Simulation summary

an isolated pair of neutral Co and W atoms, lowest electronic state found, the interaction energy over the bare nuclei's repulsion
functional: scalar-relativistic r2SCAN
remark: not checked against measurements; r2SCAN's free Co atom has a configuration that isn't the lowest in CCSD(T); lacks spin-orbit coupling, which matters here
screening function at an interatomic distance of 1 Å: 0.00447
screening function at an interatomic distance of 1.1 Å: 0.00286
screening function at an interatomic distance of 1.2 Å: 0.00178
screening function at an interatomic distance of 1.3 Å: 0.00107
screening function at an interatomic distance of 1.4 Å: 0.000601
screening function at an interatomic distance of 1.5 Å: 0.000304

the aqueous cleavage of the In-O bond of In(OH)2(H2O)-OSn(OH)3 (a cluster model of an oxide of In, Ga, Zn or Sn, such as IGZO or ITO) by HF with H3O⁺, 3 further explicit waters, etchant at 1 mol/L, its parts already together, a path on which the metal first binds the new group
functional: B3LYP-D4/C-PCM
remark: this method missed its lab check; the metal has fewer neighbors than in many solids, so may react far more easily than its film; the metal may hold too few waters; ωB97M-V's barriers on metals are below measured ones; forms with a further bridge, which can be much lower, were left out
free energy rise between the two structures that determine the ωB97M-V barrier (25 °C): 52.0 kJ/mol